First-principles data

- monoclinic AgAuBr$_5$ (C2/m): r2SCAN+D3(BJ) shortest Au nearest-neighbour distance 2.441 angstrom, maximum first-shell bond length around gold 2.450 angstrom
- orthorhombic ordered EuMg$_{0.5}$Zn$_{0.5}$Al$_3$ (C222), +1.5% (100) biaxial strain: HSE06 net magnetization 1.4 μB per atom
- orthorhombic Nb$_4$Ti (Fmmm): RPA@r2SCAN (remark: doubtful: it includes the strain energy of another functional's geometry) formation energy 0.0 eV per atom
- FePd2Ga (P4/mmm): PBEsol lowest zone-center optical phonon frequency (negative if imaginary) 91.65 1/cm
- tetragonal Ni$_4$PtCoMn$_4$ (P4/m): PBEsol+DMFT (remark: not the ground state) largest screened d-shell local moment in the paramagnetic phase 3.377 μB, largest instantaneous d-shell magnetic moment 3.576 μB
- tetragonal PbAuSeF (P4/nmm): PBEsol directionally averaged hole effective mass (harmonic mean) 0.349 m_0, Hill shear modulus 24.80 GPa, E$_{VRH}$ 66.91 GPa, C11 116.8 GPa, C12 66.71 GPa
- cubic silver manganese fluoride AgMnF3 (No. 221): LDA (VWN) calculated bandgap energy 0.0 eV
- LaSO (Cmce): r2SCAN maximum first-shell bond length around sulfur 2.093 angstrom
- trigonal NiMnCsCl$_6$ (P312): PBEsol net magnetization 0.7 μB per atom
- rhombohedral GaTiH$_6$ (R$\bar{3}$m): LDA electronic DOS in a window of about ±0.2 eV centered on the Fermi energy 0.170 states/eV per atom, Hill shear modulus 66.78 GPa, E$_{VRH}$ 169.1 GPa, Poisson's ratio ν$_H$ in the Hill approximation 0.266, polycrystalline longitudinal sound velocity 7.079 km/s, S-wave velocity of the polycrystalline material 3.998 km/s
- orthorhombic WSO$_6$ (Cmmm): PBE0@PBE calculated bandgap energy 3.5 eV
- orthorhombic In$_2$B$_2$N$_3$As (Imm2): RPA@r2SCAN formation energy 0.1 eV per atom
- cubic InHg$_7$ (Fm$\bar{3}$m): HSE06 formation energy 0.0 eV per atom
- monoclinic ordered Mg$_{0.6}$Zn$_{0.4}$Te (Cm), in the unit cell of Cd$_3$Zn$_2$Te$_5$: HSE06 calculated bandgap energy 2.7 eV
- monoclinic C$_6$H$_4$BCl$_3$N$_2$Te (C2/m): r2SCAN+D3(BJ)+SOC formation energy -0.3 eV per atom
- HfFe2 (Fd-3m): WC net magnetization 1.0 μB per atom [experiment: saturation moment per atom = 0.973 μB (MgCu2 type)]
- 4H(b)-tantalum diselenide, +2.4% (10$\bar{1}$0) biaxial strain: r2SCAN+D3(BJ) electronic DOS in a window of about ±0.4 eV centered on the Fermi energy 0.542 states/eV per atom, E$_{strained}$ − E$_{unstrained}$ 7.613 meV atom⁻¹, mean in-plane stress σ$_∥$ (positive = tensile) 2.213 GPa
- orthorhombic Al$_4$OsLa (Pmma), -1.2% (010) biaxial strain: r2SCAN electronic DOS in a window of about ±0.4 eV centered on the Fermi energy 0.382 states/eV per atom, mean in-plane stress σ$_∥$ (positive = tensile) -2.111 GPa
- monoclinic V$_2$Ti$_3$N$_4$ (C2/m): r2SCAN lattice parameter along the a axis 9.761 angstrom, b-axis lattice constant 2.948 angstrom, lattice parameter c 7.378 angstrom, crystallographic density D$_x$ 5.581 g/cm³, average nearest-neighbor distance 2.026 angstrom, lattice angle β of the conventional cell 122.3 deg
- orthorhombic Ni$_6$CrW (Pmm2): HSE06 calculated bandgap energy 0.0 eV
- orthorhombic BiGaS$_4$ (Cmmm): TPSS electronic DOS in a window of about ±0.2 eV centered on the Fermi energy 0.649 states/eV per atom
- orthorhombic Nb$_5$TaP$_6$ (Amm2): SCAN electronic DOS in a window of about ±0.4 eV centered on the Fermi energy 0.294 states/eV per atom
- monoclinic ordered SnSe$_{0.25}$S$_{0.75}$ (Pm), -1.2% (010) biaxial strain: HSE06 maximum first-shell bond length around selenium 3.274 angstrom
- cubic Cu$_2$MnSb (Fm$\bar{3}$m): PBEsol net magnetization 1.0 μB per atom